Computed values

When V on Mg's site in brannerite-type MgV2O6 [C2/m] is calculated with r2SCAN with HSE06 band edges, the zero phonon line (electron capture at charge +2) is 2.13 eV, the relaxation energy (electron capture at charge +2) is 0.44 eV, the mean phonon energy (electron capture at charge +2) is 78 meV, the lower bound on the Huang Rhys factor (electron capture at charge +2) is 5.6, the classical barrier to nonradiative capture (electron capture at charge +2) is 1.62 eV and the emission peak if radiative (electron capture at charge +2) is 1.69 eV.

When Vac_Se in TlCuThSe3 (thallium copper thorium selenide) [Cmcm, No. 63] (site 8f at 0 0.37 0.57) is calculated with r2SCAN+rVV10 with HSE06 band edges (remark: further charges may be stable), the emission width at 300 K (hole capture at charge 0) is 0.41 eV.

When the (001) surface of Cu2InAlTe4 [I-42m] (ending in half a plane of Cu over 2 Te, from the bulk band edges) is calculated with HSE06, the ionization potential is 5.0 eV.

We ran HSE06 on a (1 0 1)-oriented surface of xenotime-type lutetium arsenate (Lu termination above 2 O, from the bulk band edges) and found that its ionization potential is 7.2 eV.

We ran r2SCAN on a (10-11)-oriented surface of intermetallic NbMn2 [P63/mmc, No. 194] (half a plane of Mn termination above 2 Mn) and found that its work function is 4.1 eV.

We ran r2SCAN with HSE06 band edges on Vac_Be in zinc-blende beryllium sulfide (in the growth that favours it most) and found that its formation energy with Fermi level in mid gap is 1.42 eV.

We ran HSE06 on C on P's site in MgCuP [Pnma] and found that its transition level above valence band (0/-1) is 0.01 eV and its transition level below conduction band (0/-1) is 0.48 eV.

When Mg_Ga in Ga4AsP3 [P-43m, No. 215] is calculated with r2SCAN with HSE06 band edges, the transition level above valence band (0/-1) is 0.05 eV and the transition level below conduction band (0/-1) is 1.89 eV.

We ran r2SCAN on neutral Vac_C in Y2O2(CN2) (yttrium oxycyanamide) [P-3m1, No. 164] (C-rich) and found that its unrelaxed formation energy is 9.04 eV and its change of net moment is 2 μB.

We ran r2SCAN+rVV10 on a configurationally random alloy of Sc2Te2.688S0.312 [Fddd, No. 70] and found that its mixing energy is 17.3 meV/atom, its interaction parameter is 0.308 eV per shared site, its density is 5.11 g/cm³ and its volume above Vegard's law is 0.2 %.

When a (1 1 0)-oriented surface of Sr2Fe3O3Se2 [Pbam, No. 55] (Fe termination above O, from the bulk band edges) is calculated with r2SCAN, the ionization potential is 4.4 eV.

When H_i in Ag4SiO4 (silver orthosilicate) [P42/n, No. 86] is calculated with r2SCAN with HSE06 band edges, the transition level above valence band (+1/0) is 1.56 eV, the transition level below conduction band (+1/0) is 0.29 eV, the transition level above valence band (0/-1) is 1.76 eV and the transition level below conduction band (0/-1) is 0.08 eV.